Simulation summary

cubic NbFeIrAl in F-43m, No. 216 / PET-OMat-S (machine-learned potential) / volume: 14.5 Å^3/atom